Al(acac)(CH3)2(a) → Al(CH3)2(a) + acac(a) on molybdenum (321), acac: acetylacetonate / harmonic transition-state theory on optB88-vdW//rev-vdW-DF2 (remark: the same calculation in rev-vdW-DF2 missed its lab check on barriers) / log10 k_fwd (s⁻¹) at 200 °C: 12.1 / log10 k_fwd (s⁻¹) at 300 °C: 12.2 / log10 k_fwd (s⁻¹) at 400 °C: 12.3 / log10 k_b (s⁻¹ per site, unit coverages) at 300 °C: 11.6
the reaction HCOOH* → CHOH* + O* on Rh(111) precovered with 1.9 (Cp) per nm², 1.57 nm² cell / harmonic transition-state theory on r2SCAN+rVV10//rev-vdW-DF2 (remark: the same calculation in rev-vdW-DF2 missed its lab check on clean surfaces' barriers; an adsorbed state may be short-lived; the slab's lower magnetic state isn't used) / log10 k_fwd (s⁻¹) at 200 °C: 2.6 / log10 k_fwd (s⁻¹) at 300 °C: 4.3 / log10 k_fwd (s⁻¹) at 400 °C: 5.4
the reaction Cu(iPr-amd)* + H* → Cu* + HiPr-amd* on Al/Cu-terminated θ-CuAl2(101), HiPr-amd: N,N'-diisopropylacetamidine, iPr-amd: N,N'-diisopropylacetamidinate / harmonic transition-state theory on RPBE//rev-vdW-DF2 / log10(k_f/s⁻¹) at 200 °C, per site at unit coverages: 0.6 / log10(k_f/s⁻¹) at 300 °C, per site at unit coverages: 2.9 / log10(k_f/s⁻¹) at 400 °C, per site at unit coverages: 4.5 / log10 k_b (s⁻¹ per site, unit coverages) at 300 °C: 2.1
the reaction CH3N(CH2)CH2CH2N(CH3)CH3* → CH3N(CH3)CH2CH2N(CH2)CH2* + H* on Co/Si-terminated CoSi2(110) / harmonic transition-state theory on optB88-vdW//rev-vdW-DF2 (remark: the same calculation in rev-vdW-DF2 missed its lab check on barriers; the barrier may be too low, as DFT didn't follow the whole path) / log10 k_fwd (s⁻¹) at 200 °C: 1.7 / log10 k_fwd (s⁻¹) at 300 °C: 3.6 / log10 k_fwd (s⁻¹) at 400 °C: 5.0 / log10 k_b (s⁻¹ per site, unit coverages) at 300 °C: 5.4
CH3OH* → CH2OH* + H* on Ru(10-15) with 0.6 p-cymene molecules per nm² preadsorbed, 1.69 nm² cell, cymene: p-cymene / harmonic transition-state theory on optB88-vdW//rev-vdW-DF2 (remark: the same calculation in rev-vdW-DF2 missed its lab check on clean surfaces' barriers; the search may have missed a lower arrangement of the layer) / log10 k_fwd (s⁻¹) at 200 °C: 8.3 / log10 k_fwd (s⁻¹) at 300 °C: 8.9 / log10 k_fwd (s⁻¹) at 400 °C: 9.4 / log10 k_b (s⁻¹ per site, unit coverages) at 300 °C: 3.9
reaction NiCp2* → Ni(cyclo[CCHCHCHCH])(Cp)* + H* on Ni/Si-terminated NiSi(010) (axes b < a < c) / harmonic transition-state theory on optB88-vdW//rev-vdW-DF2 (remark: the same calculation in rev-vdW-DF2 missed its lab check on barriers) / log10 k_fwd (s⁻¹) at 200 °C: 5.3 / log10 k_fwd (s⁻¹) at 300 °C: 6.7 / log10 k_fwd (s⁻¹) at 400 °C: 7.7 / common logarithm of the reaction probability per molecule striking the surface from the gas at 300 °C: 0.0
surface step Ru(C6H6)* → Ru* + C6H6* on the Al-terminated (100) facet of RuAl at 9.3 Al/nm² precoverage, cell cross-section 1.07 nm^2 / harmonic transition-state theory on r2SCAN+rVV10//rev-vdW-DF2 (remark: the same calculation in rev-vdW-DF2 missed its lab check on clean surfaces' barriers; only an estimate, as no saddle converged) / log10 k_fwd (s⁻¹) at 200 °C: -3.5 / log10 k_fwd (s⁻¹) at 300 °C: -0.5 / log10 k_fwd (s⁻¹) at 400 °C: 1.6 / log10 k_b (s⁻¹ per site, unit coverages) at 300 °C: 10.1
reaction Al(iPr-amd)Cl2* → AlCl2* + iPr-amd* on Al/Cu-terminated η2-CuAl(001) (axes b < c < a), iPr-amd: N,N'-diisopropylacetamidinate / harmonic transition-state theory on optB88-vdW//rev-vdW-DF2 (remark: the same calculation in rev-vdW-DF2 missed its lab check on barriers) / log10 k_fwd (s⁻¹) at 200 °C: 10.5 / log10 k_fwd (s⁻¹) at 300 °C: 10.8 / log10 k_fwd (s⁻¹) at 400 °C: 11.1 / log10 k_b (s⁻¹ per site, unit coverages) at 300 °C: 9.7 / common logarithm of the reaction probability per molecule striking the surface from the gas at 300 °C: 0.0
the reaction CHOH* → CH* + OH* on Al-terminated NiAl(100) / harmonic transition-state theory on rev-vdW-DF2 (remark: this method missed its lab check on barriers) / log10 k_fwd (s⁻¹) at 200 °C: 12.8 / log10 k_fwd (s⁻¹) at 300 °C: 12.9 / log10 k_fwd (s⁻¹) at 400 °C: 12.9 / log10 k_b (s⁻¹ per site, unit coverages) at 300 °C: -6.0
the reaction SiBrCl* → SiBr* + Cl* on Mo/Si-terminated tetragonal MoSi2(110) / harmonic transition-state theory on optB88-vdW//rev-vdW-DF2 (remark: the same calculation in rev-vdW-DF2 missed its lab check on barriers; the saddle is mainly another motion than the bond's breaking) / log10 k_fwd (s⁻¹) at 200 °C: 10.4 / log10 k_fwd (s⁻¹) at 300 °C: 10.8 / log10 k_fwd (s⁻¹) at 400 °C: 11.0 / log10 k_b (s⁻¹ per site, unit coverages) at 300 °C: 7.5
Al(CH3)Cl2* dissociation to Al(CH3)Cl* + Cl* at the (0001) surface of cobalt / harmonic transition-state theory on r2SCAN+rVV10//rev-vdW-DF2 (remark: the same calculation in rev-vdW-DF2 missed its lab check on barriers; a bond is so stretched that an adsorbate may be little more than its pieces; further bonds break past the saddle) / log10 k_fwd (s⁻¹) at 200 °C: 12.5 / log10 k_fwd (s⁻¹) at 300 °C: 12.4 / log10 k_fwd (s⁻¹) at 400 °C: 12.4
the reaction cyclo[CCCH2CHCCCHCH]* → CCH2CHCCCHCHC* on Ir(100) / harmonic transition-state theory on RPBE//rev-vdW-DF2 / log10 k_fwd (s⁻¹) at 200 °C: 1.3 / log10 k_fwd (s⁻¹) at 300 °C: 3.5 / log10 k_fwd (s⁻¹) at 400 °C: 5.0 / log10(k_−1/s⁻¹), reverse step, T = 300 °C: -4.0
the reaction Co(tmeda)Cl2* → CoCl2* + tmeda* on Co/Si-terminated CoSi(100) precovered with 5.1 CH3 per nm², 1.56 nm² cell, tmeda: tetramethylethylenediamine / harmonic transition-state theory on optB88-vdW//rev-vdW-DF2 (remark: the same calculation in rev-vdW-DF2 missed its lab check on clean surfaces' barriers; no saddle was found on the path; may be too fast, as any rise to the separated fragments isn't counted) / log10 k_fwd (s⁻¹) at 200 °C: 10.7 / log10 k_fwd (s⁻¹) at 300 °C: 11.5 / log10 k_fwd (s⁻¹) at 400 °C: 12.0 / log10 of the reactive sticking coefficient at 300 °C, neglecting site blocking by the layer: 0.0